Formula, Symmetry, Method, Result
RbSH (rubidium hydrosulfide), P2₁/m, GW (G0W0@r2SCAN), calculated least direct gap 5.83 eV; quasiparticle weight at valence top 0.79; quasiparticle weight at conduction bottom 0.85; calculated band gap with spin-orbit coupling 5.81 eV; calculated least direct gap with spin-orbit coupling 5.81 eV
ordered spinel Cu₃Mn₃O₈, -, r2SCAN+U, volume 10 Å³/atom
Sc2RuAl4Ge2, I4/mmm, r2SCAN, unscreened plasma energy of free electrons 3.58 eV; least unscreened plasma energy over polarisations 3.16 eV; lowest plasmon 16.40 eV; sunlight absorbed by an opaque piece 50 %; daylight through a 10 nm film 28 %; width of hyperbolic range 0.00 eV
KCa₂AtO₆, R3, r2SCAN + SOC, valence spin splitting 0.00 meV; conduction spin splitting 0.00 meV
sulphotsumoite (Bi₃Te₂S), -, r2SCAN+rVV10, mean Bader charge (Bi) 0.65 e; mean Bader charge (Te) -0.57 e; mean Bader charge (S) -0.81 e
LiCrV(PO4)2F2, P1, r2SCAN+U shifted to the HSE06 gap, refractive index at long wavelengths 1.86; electronic permittivity 3.45; refractive index at 589 nm 1.95; birefringence at long wavelengths 0.297; birefringence at 589 nm 0.422; onset of direct absorption at 1 per μm 2.63 eV
CaY₅, Cm, r2SCAN, resistivity times mean free path along worst axis 124 ×10⁻¹⁶ Ω m²
Ag₂Zn₃Al, C2/m, r2SCAN, plasma frequency 6.63 eV; rms Fermi velocity 9.85 ×10⁵ m/s; resistivity times mean free path 11.9 ×10⁻¹⁶ Ω m²; lowest plasma frequency 6.06 eV; highest plasma frequency 7.03 eV; resistivity times mean free path along best axis 9.84 ×10⁻¹⁶ Ω m²
La₄NSe₂S, P2/m, r2SCAN+rVV10, reflectance (450 nm) 17 %; reflectance (550 nm) 8 %; reflectance (633 nm) 33 %; reflectance (650 nm) 40 %
Rb2KTlF6, P21/c, r2SCAN, "electrons per atom (filled shells, Rb 4p) 6.0; band centre from the valence band top (filled shells, Rb 4p) -7.07 eV; electrons per atom (filled shells, K 3p) 6.0; band centre from the valence band top (filled shells, K 3p) -9.39 eV; electrons per atom (filled shells, Tl 6s) 0.6; band centre from the valence band top (filled shells, Tl 6s) -4.08 eV"
Y₂RuSnC, P4/mmm, r2SCAN, states at the Fermi level 0.44 per eV per atom
NaSn2(AsO4)3, R-3c, r2SCAN, "electrons per atom (filled shells, As 4p) 1.2; band centre from the valence band top (filled shells, As 4p) -4.69 eV; electrons per atom (filled shells, O 2p) 5.0; band centre from the valence band top (filled shells, O 2p) -2.32 eV"
Na₄IrO₅, I4, r2SCAN, distance to the next valence band of its spin 0.03 eV
BaCd₂F₇, I4/mmm, r2SCAN, width of hyperbolic range 0.00 eV; mean interband ε2 from 800 to 2500 nm 3.2
YRh₅, P6/mmm, r2SCAN, reflectance (450 nm) 64 %; reflectance (550 nm) 65 %; reflectance (633 nm) 69 %; reflectance (650 nm) 70 %
LaNiIr, Imma, r2SCAN, width of hyperbolic range 0.00 eV; mean interband ε2 from 800 to 2500 nm 43